compound	space group	functional	remark	theoretical band gap [eV]
Cu4PtO5	P2/m	hybrid DFT (HSE06)	-	0.00
C6H8CdI2N4	C2/c	r2SCAN+rVV10	-	3.80
Rb3FeCl5	I422	hybrid DFT (HSE06)	-	3.68
KHg2AlS4	I222	r2SCAN+rVV10	-	1.78
RbYb(SO4)2	P2/c	DFT (r2SCAN)	-	0.83
C3H10N10O2	P-1	hybrid DFT (HSE06)	-	4.39
Ba2DyNpO6	C2/m	hybrid DFT (HSE06)	4f levels left out	3.09
C13H13ClN2O2	P21	hybrid DFT (HSE06)	-	4.03
Cs3Ca(AsO4)2	C2/m	hybrid DFT (HSE06)	-	1.51
Ag5VS4F2	Amm2	hybrid DFT (HSE06)	-	1.11
Ir6Zn5Ge	Cmmm	DFT (r2SCAN)	-	0.00
Li12UN6	R-3	hybrid DFT (HSE06)	-	2.61
MnGaPa2O8	C2/m	hybrid DFT (HSE06)	-	3.40
Zr3Cu	Imm2	DFT (r2SCAN)	-	0.00
AgZn8	C2/m	DFT (r2SCAN)	-	0.00
C11H8N2OPbS	P-1	r2SCAN+rVV10	-	2.42